Relaxed structures from a DFT study of interstitial Zn at the P core of the 30° Shockley partial in GaP (F-43m)

They can include metastable forms and reference structures, such as a clean host or a free molecule. Learned potentials proposed many of the starting structures, and made any amorphous part.

The defect in the dipole's cell (Ga288P288Zn), relaxed in r2SCAN:
577
Lattice="20.6184 -18.908 0.9328 19.5518 18.908 -0.8187 0 0 15.4207" pbc="T T T"
P 12.021 9.047 -0.339
Ga 27.622 9.827 -0.277
P 16.544 5.895 -0.171
Ga 25.443 6.67 -0.196
P 18.744 9.032 -0.153
P 25.413 9.026 -0.201
Ga 14.269 9.826 -0.218
P 14.289 12.191 -0.194
P 21.072 2.743 -0.063
Ga 16.605 3.538 -0.107
Ga 23.289 3.529 -0.089
P 23.226 5.887 -0.142
Ga 18.774 6.674 -0.14
Ga 20.971 9.812 -0.149
P 20.97 12.17 -0.116
Ga 16.533 12.97 -0.123
Ga 23.191 12.951 -0.145
P 23.211 15.307 -0.075
Ga 14.623 0.393 0.047
Ga 21.179 0.386 0.048
P 16.594 15.33 -0.041
Ga 18.835 16.13 -0.017
P 12.472 -0.45 0.115
Ga 25.826 -2.745 0.232
Ga 12.49 -2.814 0.264
P 28.164 -6.661 0.387
Ga 10.318 -6.067 0.441
P 10.346 -3.757 0.437
P 30.426 -3.447 0.39
Ga 30.409 -5.832 0.482
P 8.071 -6.741 0.569
Ga 5.864 -2.805 0.673
Ga 32.696 -2.701 0.828
P 5.919 -0.437 0.806
Ga 3.768 0.393 0.922
P 39.642 -0.41 1.059
Ga 37.439 0.394 1.117
P 4.023 2.75 1.139
P 32.869 -0.356 1.229
Ga 6.285 3.479 1.161
P 6.366 5.924 1.286
Ga 33.163 3.6 1.44
Ga 8.692 6.74 1.428
P 33.198 5.949 1.475
P 9.218 -0.625 1.564
P 11.006 2.679 1.621
P 30.952 2.884 1.608
Ga 28.76 6.727 1.609
P 28.744 9.072 1.629
Ga 10.918 9.879 1.565
Ga 13.226 3.53 1.738
P 13.178 5.893 1.668
P 26.561 5.899 1.724
Ga 15.415 6.679 1.743
P 15.393 9.041 1.722
Ga 24.304 9.81 1.736
P 17.728 2.747 1.845
P 24.407 2.746 1.842
Ga 26.616 3.538 1.777
P 19.89 5.889 1.796
Ga 22.114 6.67 1.786
P 22.083 9.028 1.775
Ga 17.629 9.821 1.773
P 17.64 12.182 1.806
P 24.298 12.167 1.765
Ga 19.871 12.966 1.822
P 28.887 -0.392 1.883
Ga 24.535 0.388 1.939
Ga 19.952 3.531 1.853
P 19.919 15.327 1.903
Ga 22.146 16.119 1.882
P 15.648 -0.399 2.029
P 22.322 -0.402 1.975
Ga 11.298 0.343 1.97
Ga 17.859 0.392 1.991
P 18.007 -16.145 2.119
Ga 20.228 -15.347 2.087
P 20.232 -3.543 2.107
Ga 15.774 -2.758 2.129
Ga 22.455 -2.757 2.111
P 20.281 -12.985 2.16
Ga 15.859 -12.183 2.219
Ga 22.504 -12.194 2.164
P 15.866 -9.827 2.242
P 22.543 -9.833 2.201
Ga 18.084 -9.043 2.201
Ga 24.774 -9.043 2.242
P 18.065 -6.685 2.184
P 24.774 -6.683 2.22
Ga 20.287 -5.901 2.171
P 13.57 -3.563 2.213
P 26.973 -3.534 2.201
Ga 29.206 -2.709 2.241
Ga 30.94 0.626 2.242
Ga 13.61 -5.922 2.257
Ga 27.012 -5.894 2.292
Ga 9.199 -2.893 2.29
P 29.288 -9.814 2.388
Ga 11.419 -9.078 2.368
P 11.404 -6.729 2.392
P 31.541 -6.655 2.447
Ga 6.959 -5.955 2.51
P 6.976 -3.605 2.56
Ga 7.237 0.338 2.629
Ga 33.795 -5.904 2.656
P 33.843 -3.544 2.737
Ga 36.108 -2.776 2.828
P 2.732 -0.419 2.86
Ga 0.537 0.397 2.915
P 36.339 -0.418 3.028
Ga 34.145 0.361 3.125
P 7.506 2.706 3.169
Zn 7.534 5.095 3.235
P 34.247 2.751 3.325
Ga 32.096 6.718 3.422
Ga 9.856 3.392 3.514
Ga 29.886 3.694 3.547
P 9.829 5.856 3.473
P 29.858 6.017 3.537
P 12.036 9.067 3.522
Ga 12.098 6.696 3.597
Ga 14.277 9.842 3.639
Ga 27.634 9.832 3.574
P 14.359 2.742 3.709
P 27.728 2.755 3.698
P 16.538 5.89 3.689
P 23.233 5.889 3.711
Ga 18.77 6.672 3.717
Ga 25.45 6.68 3.656
P 18.745 9.032 3.702
P 25.419 9.037 3.653
Ga 20.974 9.816 3.707
P 14.288 12.206 3.665
P 20.982 12.178 3.738
Ga 16.53 12.977 3.737
Ga 23.206 12.964 3.709
Ga 27.802 0.373 3.827
P 21.077 2.745 3.789
Ga 16.596 3.53 3.754
Ga 23.292 3.53 3.763
P 16.58 15.336 3.825
P 23.254 15.327 3.781
Ga 18.818 16.131 3.843
P 19.003 -0.401 3.91
P 25.605 -0.404 3.905
Ga 14.471 0.389 3.928
Ga 21.209 0.388 3.892
P 21.328 -16.141 4.01
Ga 23.566 -15.35 4.019
Ga 19.112 -2.758 4.025
P 12.229 -0.423 4.026
Ga 16.901 -15.35 4.064
P 16.957 -12.985 4.131
P 23.606 -12.985 4.1
Ga 19.176 -12.194 4.098
P 19.195 -9.832 4.126
Ga 21.421 -9.046 4.126
P 21.408 -6.686 4.107
Ga 16.951 -5.906 4.113
Ga 23.638 -5.902 4.134
P 16.9 -3.548 4.052
P 23.586 -3.545 4.061
Ga 12.438 -2.776 4.13
Ga 25.816 -2.753 4.094
Ga 25.811 -12.154 4.174
P 25.907 -9.803 4.194
Ga 14.757 -9.052 4.18
P 14.738 -6.698 4.169
P 28.172 -6.661 4.247
P 30.442 -3.443 4.241
P 12.547 -9.848 4.263
Ga 28.16 -9.036 4.303
Ga 10.261 -5.906 4.309
Ga 30.417 -5.829 4.339
P 10.222 -3.518 4.315
P 8.062 -6.723 4.422
Ga 5.927 -2.791 4.543
Ga 32.734 -2.732 4.671
P 6.151 -0.429 4.657
Ga 31.01 0.623 4.722
Ga 3.922 0.376 4.765
P 39.58 -0.407 4.932
Ga 37.38 0.397 5.001
P 4.059 2.745 5.011
P 33.06 -0.412 5.074
Ga 6.305 3.501 5.134
P 6.354 5.922 5.22
Ga 33.185 3.606 5.275
P 33.207 5.953 5.33
P 30.988 2.868 5.425
Ga 8.674 6.7 5.408
Ga 10.908 9.875 5.423
P 10.985 2.664 5.54
P 13.193 5.879 5.549
Ga 28.755 6.734 5.488
P 28.743 9.077 5.491
Ga 13.228 3.51 5.618
Ga 26.607 3.542 5.613
P 26.557 5.903 5.578
Ga 15.426 6.672 5.612
Ga 22.116 6.669 5.638
P 15.393 9.037 5.577
P 22.082 9.026 5.63
Ga 17.63 9.819 5.628
Ga 24.303 9.805 5.592
P 24.292 12.16 5.625
P 29.065 -0.341 5.729
P 17.734 2.747 5.697
P 24.4 2.746 5.697
Ga 19.957 3.531 5.706
P 19.893 5.888 5.651
P 17.644 12.18 5.658
Ga 19.874 12.968 5.674
P 19.924 15.329 5.749
Ga 22.15 16.131 5.724
P 15.672 -0.406 5.826
P 22.301 -0.404 5.844
Ga 17.877 0.391 5.812
Ga 24.504 0.388 5.818
Ga 20.219 -15.343 5.947
P 17.995 -16.142 5.979
P 20.282 -12.981 6.02
Ga 22.507 -12.185 6.039
P 18.064 -6.685 6.044
Ga 20.286 -5.902 6.03
P 13.577 -3.57 6.035
P 20.229 -3.544 5.967
Ga 15.779 -2.764 5.968
Ga 22.451 -2.759 5.969
Ga 11.185 0.347 6.042
Ga 15.865 -12.181 6.073
P 15.868 -9.825 6.1
P 22.545 -9.824 6.058
Ga 18.086 -9.043 6.059
Ga 24.776 -9.026 6.116
P 24.781 -6.667 6.08
Ga 13.617 -5.928 6.097
Ga 27.023 -5.878 6.148
P 26.995 -3.514 6.053
Ga 29.235 -2.675 6.09
Ga 11.42 -9.083 6.19
P 11.409 -6.735 6.183
P 29.286 -9.839 6.259
P 31.536 -6.657 6.306
Ga 6.955 -5.976 6.376
Ga 9.16 -2.895 6.364
Ga 33.788 -5.902 6.522
P 6.952 -3.631 6.453
P 33.829 -3.541 6.617
Ga 36.091 -2.764 6.695
P 2.747 -0.404 6.661
Ga 0.55 0.403 6.732
Ga 7.071 0.389 6.688
P 36.269 -0.401 6.925
Ga 34.058 0.42 7.048
P 7.469 2.722 7.04
P 9.156 -0.601 7.055
P 34.234 2.784 7.191
P 9.79 5.847 7.344
Ga 32.088 6.722 7.274
Ga 9.767 3.461 7.36
Ga 29.893 3.59 7.381
P 29.873 5.947 7.383
Ga 12.035 6.671 7.436
P 12.022 9.048 7.375
Ga 27.624 9.825 7.432
P 27.709 2.772 7.542
Ga 25.444 6.67 7.514
P 25.414 9.026 7.509
Ga 14.269 9.827 7.493
P 14.29 12.191 7.517
Ga 27.879 0.42 7.62
P 14.391 2.741 7.571
P 21.073 2.743 7.647
Ga 16.614 3.541 7.611
Ga 23.29 3.529 7.621
P 16.555 5.897 7.552
P 23.227 5.887 7.568
Ga 18.782 6.676 7.577
P 18.747 9.034 7.559
Ga 20.974 9.815 7.562
P 20.973 12.175 7.595
Ga 16.533 12.971 7.588
Ga 23.194 12.957 7.565
P 23.214 15.316 7.637
P 25.665 -0.391 7.731
P 16.592 15.331 7.67
Ga 18.833 16.132 7.694
P 12.479 -0.451 7.847
P 18.968 -0.4 7.771
Ga 14.633 0.393 7.762
Ga 21.181 0.386 7.756
P 21.33 -16.136 7.861
Ga 16.9 -15.345 7.927
Ga 23.564 -15.338 7.876
P 16.886 -3.544 7.909
P 23.594 -3.536 7.915
Ga 19.101 -2.756 7.881
Ga 25.826 -2.743 7.942
P 16.956 -12.982 7.989
P 23.625 -12.975 7.962
Ga 19.175 -12.193 7.958
P 19.199 -9.831 7.982
Ga 14.747 -9.051 8.035
Ga 21.424 -9.043 7.985
P 14.725 -6.694 8.026
P 21.413 -6.683 7.963
Ga 16.941 -5.903 7.969
Ga 23.642 -5.893 7.992
Ga 12.498 -2.817 7.982
Ga 25.848 -12.15 8.084
P 12.528 -9.831 8.116
P 25.906 -9.795 8.061
P 28.168 -6.657 8.105
P 30.427 -3.445 8.102
Ga 28.158 -9.03 8.162
Ga 10.319 -6.065 8.154
Ga 30.411 -5.829 8.197
P 10.349 -3.75 8.155
P 8.073 -6.743 8.278
Ga 5.866 -2.795 8.395
Ga 32.696 -2.7 8.539
P 5.906 -0.417 8.543
Ga 3.758 0.421 8.64
P 39.634 -0.407 8.775
Ga 37.433 0.395 8.832
P 32.868 -0.355 8.939
P 4.056 2.773 8.866
Ga 6.325 3.545 8.942
P 6.386 5.911 9.043
Ga 33.162 3.6 9.149
P 33.196 5.949 9.183
Ga 8.641 6.669 9.223
P 9.216 -0.606 9.321
P 10.991 2.695 9.346
P 30.951 2.884 9.318
Ga 28.76 6.725 9.319
P 28.746 9.069 9.338
Ga 10.898 9.864 9.276
P 13.176 5.892 9.385
P 26.562 5.899 9.433
P 15.392 9.04 9.434
Ga 24.306 9.809 9.446
Ga 13.221 3.529 9.453
Ga 26.617 3.537 9.487
P 19.896 5.888 9.51
Ga 15.414 6.679 9.46
Ga 22.118 6.67 9.498
P 22.085 9.029 9.486
Ga 17.628 9.821 9.484
P 17.64 12.182 9.517
P 24.299 12.166 9.475
Ga 19.871 12.968 9.533
P 28.886 -0.391 9.594
Ga 24.535 0.389 9.648
P 17.734 2.746 9.559
P 24.408 2.747 9.551
Ga 19.956 3.531 9.566
P 19.919 15.329 9.613
Ga 22.146 16.127 9.593
P 15.66 -0.402 9.739
P 22.323 -0.4 9.685
Ga 11.309 0.367 9.695
Ga 17.869 0.391 9.7
P 18.004 -16.143 9.832
Ga 20.224 -15.343 9.802
P 20.232 -3.542 9.817
Ga 15.781 -2.761 9.839
Ga 22.454 -2.755 9.822
P 20.283 -12.981 9.877
Ga 15.856 -12.184 9.928
Ga 22.51 -12.192 9.892
P 22.544 -9.829 9.916
Ga 18.084 -9.043 9.911
P 18.065 -6.685 9.894
P 24.771 -6.67 9.94
Ga 20.287 -5.899 9.882
P 13.579 -3.569 9.924
P 26.972 -3.53 9.913
P 15.865 -9.828 9.951
Ga 24.772 -9.027 9.974
Ga 13.615 -5.928 9.967
Ga 27.011 -5.888 10.006
Ga 9.193 -2.898 10.007
Ga 29.205 -2.707 9.952
Ga 30.94 0.627 9.952
P 29.281 -9.859 10.108
Ga 11.422 -9.084 10.074
P 11.41 -6.737 10.098
P 31.535 -6.665 10.158
Ga 6.962 -5.966 10.219
P 6.978 -3.615 10.267
Ga 7.214 0.385 10.343
Ga 33.788 -5.91 10.367
P 33.839 -3.549 10.448
Ga 36.104 -2.778 10.539
P 2.728 -0.41 10.571
Ga 0.531 0.401 10.628
P 36.334 -0.42 10.74
Ga 34.142 0.361 10.837
P 7.5 2.709 10.848
P 34.242 2.751 11.035
Ga 32.095 6.717 11.132
Ga 9.781 3.443 11.198
P 9.778 5.835 11.173
P 29.857 6.016 11.248
P 12.018 9.044 11.229
Ga 29.886 3.694 11.258
Ga 12.019 6.665 11.282
Ga 14.263 9.828 11.349
Ga 27.636 9.828 11.284
P 14.356 2.741 11.421
P 27.727 2.756 11.408
P 16.539 5.889 11.4
P 23.236 5.889 11.422
Ga 18.771 6.672 11.428
Ga 25.452 6.679 11.367
P 18.746 9.032 11.413
P 25.42 9.036 11.363
Ga 20.975 9.817 11.417
P 14.28 12.195 11.374
P 20.983 12.179 11.448
Ga 16.524 12.97 11.447
Ga 23.209 12.965 11.419
Ga 27.801 0.374 11.538
P 21.08 2.745 11.501
Ga 16.594 3.529 11.464
Ga 23.294 3.53 11.474
P 16.576 15.331 11.534
P 23.259 15.329 11.487
P 19.007 -0.402 11.621
P 25.604 -0.401 11.616
Ga 14.486 0.388 11.634
Ga 21.212 0.389 11.604
Ga 18.814 16.128 11.553
P 21.327 -16.138 11.72
Ga 23.565 -15.341 11.732
Ga 19.114 -2.758 11.736
P 12.251 -0.424 11.727
Ga 16.894 -15.349 11.774
P 16.949 -12.985 11.841
P 23.634 -12.979 11.815
Ga 19.165 -12.193 11.807
P 19.192 -9.831 11.837
Ga 21.417 -9.043 11.837
P 21.406 -6.683 11.819
Ga 16.952 -5.907 11.824
Ga 23.633 -5.893 11.849
P 16.903 -3.549 11.764
P 23.583 -3.538 11.774
Ga 12.445 -2.779 11.837
Ga 25.814 -2.749 11.805
Ga 25.877 -12.196 11.884
P 25.911 -9.827 11.903
Ga 14.758 -9.054 11.891
P 14.74 -6.701 11.88
P 12.547 -9.85 11.972
Ga 28.156 -9.04 12.007
P 28.17 -6.663 11.956
Ga 10.268 -5.918 12.012
Ga 30.413 -5.831 12.047
P 10.232 -3.533 12.014
P 30.441 -3.444 11.952
P 8.067 -6.728 12.131
Ga 5.938 -2.799 12.242
P 6.181 -0.431 12.337
Ga 32.732 -2.734 12.382
Ga 31.008 0.623 12.433
Ga 3.938 0.389 12.459
P 39.576 -0.411 12.642
Ga 37.376 0.396 12.712
P 4.084 2.755 12.708
P 33.058 -0.414 12.785
Ga 6.341 3.522 12.767
P 6.392 5.893 12.868
Ga 33.183 3.606 12.987
P 33.203 5.953 13.042
P 30.987 2.868 13.136
Ga 8.639 6.664 13.052
Ga 10.897 9.863 13.129
P 10.949 2.67 13.219
P 13.163 5.876 13.235
Ga 28.755 6.734 13.2
P 28.743 9.077 13.203
Ga 13.198 3.507 13.316
Ga 26.608 3.542 13.324
P 26.558 5.903 13.29
Ga 15.404 6.67 13.309
Ga 22.116 6.668 13.348
P 15.388 9.034 13.285
P 22.082 9.025 13.34
Ga 17.626 9.816 13.337
Ga 24.303 9.804 13.301
P 24.292 12.158 13.335
P 29.064 -0.341 13.439
P 17.734 2.746 13.406
P 24.401 2.747 13.409
Ga 19.956 3.53 13.416
P 19.894 5.888 13.361
P 17.642 12.177 13.367
Ga 19.873 12.965 13.383
Ga 22.152 16.126 13.432
P 15.676 -0.406 13.537
Ga 17.879 0.391 13.523
Ga 24.503 0.389 13.53
P 19.925 15.327 13.457
P 22.3 -0.402 13.558
P 17.988 -16.143 13.687
Ga 20.21 -15.343 13.651
P 20.273 -12.982 13.723
Ga 22.498 -12.188 13.729
Ga 20.284 -5.9 13.741
P 13.579 -3.573 13.745
P 20.228 -3.543 13.68
Ga 15.78 -2.764 13.678
Ga 22.449 -2.756 13.683
Ga 11.176 0.346 13.714
Ga 15.861 -12.18 13.784
P 15.866 -9.825 13.813
P 22.543 -9.827 13.766
Ga 18.084 -9.042 13.77
Ga 24.778 -9.036 13.812
P 18.062 -6.684 13.757
P 24.779 -6.673 13.786
Ga 13.617 -5.93 13.806
P 26.993 -3.513 13.762
Ga 29.233 -2.676 13.799
Ga 11.421 -9.085 13.899
P 11.411 -6.74 13.892
Ga 27.019 -5.877 13.853
P 29.281 -9.863 13.957
P 31.531 -6.665 14.014
Ga 6.956 -5.981 14.083
Ga 9.168 -2.91 14.051
Ga 33.784 -5.908 14.231
P 6.957 -3.638 14.155
P 33.827 -3.546 14.326
Ga 36.089 -2.767 14.406
P 2.761 -0.411 14.357
Ga 0.559 0.397 14.433
Ga 7.103 0.372 14.378
P 36.268 -0.404 14.636
P 9.184 -0.625 14.71
P 7.472 2.707 14.699
Ga 34.057 0.419 14.759
P 34.234 2.783 14.902
P 9.787 5.837 15.004
Ga 32.087 6.724 14.987
Ga 9.761 3.448 15.067
Ga 29.893 3.59 15.093
P 29.873 5.948 15.095
Ga 12.031 6.67 15.135
Ga 27.879 0.42 15.331
P 14.38 2.742 15.27
P 27.71 2.772 15.254
P 25.665 -0.392 15.443
P 18.965 -0.399 15.485
P 21.324 -16.143 15.559
Ga 23.556 -15.351 15.561
Ga 16.899 -15.346 15.637
P 23.607 -12.988 15.648
P 16.883 -3.543 15.622
P 23.594 -3.539 15.625
Ga 19.099 -2.756 15.593
P 16.954 -12.983 15.698
Ga 19.172 -12.194 15.663
Ga 25.831 -12.195 15.672
P 19.197 -9.832 15.692
P 25.907 -9.829 15.748
Ga 14.746 -9.049 15.748
Ga 21.422 -9.044 15.691
P 14.722 -6.692 15.739
P 21.413 -6.685 15.673
Ga 16.939 -5.902 15.681
Ga 23.642 -5.897 15.698
P 12.527 -9.828 15.83
Ga 28.149 -9.034 15.846
